First-principles data

At the PBEsol level, Sc2CoCuSn2 (P3m1) shows a net magnetic moment of 0.0 μB per atom.

According to r2SCAN+rVV10, tetragonal AgHg$_2$AlSe$_4$ (silver mercury aluminum selenide) (No. 121) has a net magnetic moment of 0.0 μB per atom.

At the r2SCAN+rVV10 level, hexagonal MgB$_2$ shows a net magnetic moment of 0.0 μB per atom.

According to rev-vdW-DF2, tetragonal Ta$_3$Se (tantalum selenide) (No. 129) has a net magnetic moment of 0.0 μB per atom.

At the HSE06 level, rhombohedral ZnBe$_3$Se$_4$ (zinc beryllium selenide) (No. 160) shows a net magnetic moment of 0.0 μB per atom.

According to r2SCAN, tetragonal AgInTe$_2$ (silver indium telluride) (No. 122) has a net magnetic moment of 0.0 μB per atom.

According to r2SCAN, cubic intermetallic Zr$_2$TcRu (No. 225) has a net magnetic moment of 0.0 μB per atom.

At the r2SCAN level, rhombohedral intermetallic MnCo$_2$Ga$_4$ (No. 166) shows a net magnetic moment of 0.0 μB per atom.

According to HSE06, tetragonal BaAu$_2$S$_2$ (barium gold sulfide) (No. 141) has a net magnetic moment of 0.0 μB per atom.

According to r2SCAN+rVV10, tetragonal ordered MgSe$_{0.2}$S$_{0.8}$ (No. 139) has a net magnetic moment of 0.0 μB per atom.

At the r2SCAN+rVV10 level, tetragonal Ag$_3$Hg$_2$In$_3$Te$_8$ (silver mercury indium telluride) (No. 81) shows a net magnetic moment of 0.0 μB per atom.

At the r2SCAN+rVV10 level, monoclinic Cs$_2$Ti$_4$O$_9$ (cesium titanium oxide) (No. 12) shows a net magnetic moment of 0.0 μB per atom.

At the r2SCAN+U level, tetragonal CrNbO$_4$ (chromium niobium oxide) (No. 109) shows a net magnetic moment of 0.0 μB per atom.

At the r2SCAN+rVV10 level, trigonal Cs$_2$TeO$_3$ (No. 150) shows a net magnetic moment of 0.0 μB per atom.

At the r2SCAN+rVV10 level, hexagonal ordered W$_{0.75}$Mo$_{0.25}$S$_2$ (No. 187) shows a net magnetic moment of 0.0 μB per atom.

According to r2SCAN, monoclinic MnSc$_4$Se$_7$ (manganese scandium selenide) (No. 8) has a net magnetic moment of 0.0 μB per atom.

According to rev-vdW-DF2, rhombohedral Sn$_4$P$_3$ (tin phosphide) (No. 166) has a net magnetic moment of 0.0 μB per atom.

According to r2SCAN, Ni2InGe (Pmmn) has a net magnetic moment of 0.0 μB per atom.

At the r2SCAN+rVV10 level, In4Sb3Se (I4/mmm) shows a net magnetic moment of 0.0 μB per atom.

At the HSE06 level, trigonal Cs$_2$PtC$_2$ (cesium platinum carbide) (No. 164) shows a net magnetic moment of 0.0 μB per atom.

At the HSE06 level, tetragonal CaAu$_2$O$_4$ (calcium gold oxide) (No. 88) shows a net magnetic moment of 0.0 μB per atom.

According to r2SCAN, cubic intermetallic Ti$_2$MoPb (No. 225) has a net magnetic moment of 0.0 μB per atom.

At the r2SCAN+rVV10 level, ScBO2Se (Cmc21) shows a net magnetic moment of 0.0 μB per atom.

According to r2SCAN, cubic intermetallic Fe$_7$Pt (No. 229) has a net magnetic moment of 2.5 μB per atom.

At the r2SCAN level, orthorhombic CaSn$_2$O$_3$ (calcium tin oxide) (No. 62) shows a net magnetic moment of 0.0 μB per atom.

At the r2SCAN level, orthorhombic intermetallic Sc$_3$Cu$_4$Ga$_4$ (No. 71) shows a net magnetic moment of 0.0 μB per atom.

According to r2SCAN, rhombohedral intermetallic Sc$_4$Zn$_3$In (No. 166) has a net magnetic moment of 0.0 μB per atom.

At the r2SCAN level, trigonal Hf$_2$TiC$_3$ (hafnium titanium carbide) (No. 164) shows a net magnetic moment of 0.0 μB per atom.

At the r2SCAN level, tetragonal LaRu$_2$Si$_2$ (lanthanum ruthenium silicide) (No. 139) shows a net magnetic moment of 0.0 μB per atom.

According to r2SCAN, rhombohedral NaScTe$_2$ (sodium scandium telluride) (No. 166) has a net magnetic moment of 0.0 μB per atom.

At the r2SCAN level, LuCd4O(BO3)3 (Cm) shows a net magnetic moment of 0.0 μB per atom.

According to r2SCAN, rhombohedral Pd$_3$S$_2$ (palladium sulfide) (No. 155) has a net magnetic moment of 0.0 μB per atom.